First-principles data

Compound & Space group & Theory & Excess of the least direct gap over the band gap by DD-r2SCANH [eV] \\
\hline
InTeCl & Pnnm, no. 58 & DD-r²SCANH with spin-orbit coupling & 0.00 \\
SrCa(TeO$_{3}$)$_{2}$ & P2$_{1}$/c, no. 14 & DD-r²SCANH with spin-orbit coupling & 0.05 \\
αII-VO(PO$_{4}$) & - & DD-r²SCANH & 0.27 \\
Tl$_{3}$NbO$_{4}$ & P-3, no. 147 & DD-r²SCANH with spin-orbit coupling & 0.30 \\
Zn$_{2}$(NH$_{2}$)F$_{3}$ & C2, no. 5 & DD-r²SCANH with spin-orbit coupling & 0.00 \\
BiCdO$_{3}$ & R3, no. 146 & DD-r²SCANH with spin-orbit coupling & 0.32 \\
KAsH$_{2}$ & Cm, no. 8 & DD-r²SCANH with spin-orbit coupling & 0.00 \\
LiC$_{2}$O$_{2}$ & C2/m, no. 12 & DD-r²SCANH & 0.61 \\
Tl$_{2}$WO$_{3}$(TeO$_{3}$) & R3m, no. 160 & DD-r²SCANH with spin-orbit coupling & 0.54 \\
YBr$_{3}$ & P6$_{3}$/m, no. 176 & DD-r²SCANH with spin-orbit coupling & 0.00 \\
Cd(NO$_{3}$)Br & P1, no. 1 & DD-r²SCANH with spin-orbit coupling & 0.00 \\
Cs$_{2}$Pb$_{2}$O$_{3}$ & R3m, no. 160 & DD-r²SCANH with spin-orbit coupling & 0.07 \\
SrAu$_{2}$O$_{4}$ & I4$_{1}$/a, no. 88 & DD-r²SCANH with spin-orbit coupling & 0.00 \\
fergusonite LuNbO$_{4}$ & C2/c, no. 15 & DD-r²SCANH with spin-orbit coupling & 0.10 \\
CsSbF$_{6}$ & R-3, no. 148 & DD-r²SCANH with spin-orbit coupling & 0.16 \\
KAlS$_{2}$ & Pna2$_{1}$, no. 33 & DD-r²SCANH & 0.00 \\
SnWO$_{4}$ & Cc, no. 9 & DD-r²SCANH with spin-orbit coupling & 0.09 \\
CsKTlAsS$_{3}$ & P1, no. 1 & DD-r²SCANH with spin-orbit coupling & 0.09 \\
BaSbO$_{2}$Cl & Cmcm, no. 63 & DD-r²SCANH with spin-orbit coupling & 0.02 \\
SnClF & Pnma, no. 62 & DD-r²SCANH with spin-orbit coupling & 0.03 \\
PbO & P2$_{1}$3, no. 198 & DD-r²SCANH with spin-orbit coupling & 0.02 \\
Sr$_{2}$GaNbO$_{6}$ & R-3m, no. 166 & DD-r²SCANH with spin-orbit coupling & 0.00 \\
chalcopyrite ZnSiP$_{2}$ & - & DD-r²SCANH with spin-orbit coupling & 0.00 \\
cesium gallium bismuth hydride Cs₂GaBiH₂ & No. 44 & DD-r²SCANH with spin-orbit coupling & 0.05 \\
Ba$_{3}$(BO$_{3}$)(PO$_{4}$) & P6$_{3}$mc, no. 186 & DD-r²SCANH with spin-orbit coupling & 0.00 \\
Rb$_{2}$CaSnO$_{4}$ & P2$_{1}$/m, no. 11 & DD-r²SCANH with spin-orbit coupling & 0.02 \\
Ca$_{2}$InTa$_{3}$O$_{10}$ & P4/mmm, no. 123 & DD-r²SCANH with spin-orbit coupling & 1.05 \\
Ag$_{2}$GaS$_{2}$Cl & Cmc2$_{1}$, no. 36 & DD-r²SCANH with spin-orbit coupling & 0.00 \\
Li2BaGeS4 & I-42m & DD-r²SCANH with spin-orbit coupling & 0.00 \\
CdI2-type SnSe$_{2}$ & - & DD-r²SCANH with spin-orbit coupling & 0.73 \\
scheelite-type HfGeO$_{4}$ & - & DD-r²SCANH with spin-orbit coupling & 0.18 \\
NaN$_{3}$ & R-3m, no. 166 & DD-r²SCANH & 0.51 \\